First-principles data

According to r2SCAN, Hf2Zr2CN2 [P2] (2/2 superlattice) has a Hf–neighbour distance averaged over the 4 closest atoms of 2.262 Å and a Zr–neighbour distance averaged over the 4 closest atoms of 2.307 Å.
At the r2SCAN level, Zr2HfGeO8 [P-1] (2/2 superlattice) shows a Hf–neighbour distance averaged over the 4 closest atoms of 1.980 Å.